Calculated properties

amorphous InGaZnO4 of low density (4.75 g/cm³), O atom (neighbours Ga at 1.82 Å (which has 4 O), In at 2.14 Å (4 O), In at 2.15 Å (5 O); 2.72 Å from the defect) at an O vacancy (charge +1; the missing O was bonded to 1 In, 1 Ga and 1 Zn; nearest metals In at 1.7 Å, Zn at 1.9 Å, Ga at 2.7 Å, Zn at 2.9 Å and Zn at 3.6 Å) by LAK on r²SCAN geometries (remark: a learned potential made the glass; this form is never the stable one in HSE06) → s-like net spin within the atom's PAW radius 0.010 electrons, p-orbital spin population in the atom's PAW sphere 0.055 electrons